Crystal; System; Method; Remark; Result
5-layer stack of MoS2 in AbA CaC BcB AbA BaB stacking; sites lettered from the bottom, anions in capitals; rev-vdW-DF2; not checked against measurements; "valence band maximum relative to the vacuum above -5.433 eV; conduction band minimum relative to the vacuum above -4.544 eV"
monolayer WS2 on a polar monolayer of CuGaP2Se6; 2×2 on 1×1 cells, the polar layer strained to fit, the polar layer's dipole towards WS2, which lies on its side with the Cu; rev-vdW-DF2; not checked against measurements; "valence band maximum relative to the vacuum above -5.666 eV; conduction band minimum relative to the vacuum above -4.715 eV"
4L-MoSe2 in the AbA/BaB/AbA/BaB stacking configuration; sites lettered from the bottom, anions in capitals; optB86b-vdW; not checked against measurements; "valence band maximum relative to the vacuum above -5.216 eV; conduction band minimum relative to the vacuum above -4.261 eV"
3-layer stack of InSe in AbbA BccB CbbC stacking; sites lettered from the bottom, anions in capitals; HSE06 on r2SCAN+rVV10 geometries; not checked against measurements; "valence band maximum relative to the vacuum above (at 0.13 of the way from Γ to M) -6.020 eV; share of the valence band maximum on layer 1 from the bottom 27 %; share of the valence band maximum on layer 2 from the bottom 48 %; share of the valence band maximum on layer 3 from the bottom 24 %; conduction band minimum relative to the vacuum above (at Γ) -4.376 eV; share of the conduction band minimum on layer 1 from the bottom 29 %"
5-layer stack of H-MoTe2 in AbA BcB CaC AbA BcB stacking; sites lettered from the bottom, anions in capitals; HSE06 on r2SCAN+rVV10 geometries; not checked against measurements; "valence band maximum relative to the vacuum above (at K) -5.208 eV; share of the valence band maximum on layer 1 from the bottom 0.00 %; share of the valence band maximum on layer 2 from the bottom 0.00 %; share of the valence band maximum on layer 3 from the bottom 0.00 %; share of the valence band maximum on layer 4 from the bottom 1 %; share of the valence band maximum on layer 5 from the bottom 99 %"
a 5-layer stack of BN in Ab Ca Bc Cb Bc stacking; sites lettered from the bottom, anions in capitals; rev-vdW-DF2 with spin-orbit coupling; not checked against measurements; "valence band maximum relative to the vacuum above (at 0.93 of the way from Γ to K) -6.036 eV; share of the valence band maximum on layer 1 from the bottom 0.00 %; share of the valence band maximum on layer 2 from the bottom 1 %; share of the valence band maximum on layer 3 from the bottom 19 %; share of the valence band maximum on layer 4 from the bottom 44 %; share of the valence band maximum on layer 5 from the bottom 36 %"
stack of MoSe2, WSe2 and WSe2 (bottom to top) in AbA BcB AbA stacking; sites lettered from the bottom, anions in capitals, strained to a common lattice; optB86b-vdW; not checked against measurements; "valence band maximum relative to the vacuum above -5.079 eV; conduction band minimum relative to the vacuum above -3.989 eV"
an α-In2Se3-type monolayer of Ga2Se3; at -4% biaxial strain, relaxed from a polar start, fourfold metal below and sixfold above; DFT-PBEsol; not checked against measurements; "valence band maximum relative to the vacuum above -5.619 eV; conduction band minimum relative to the vacuum above -4.765 eV"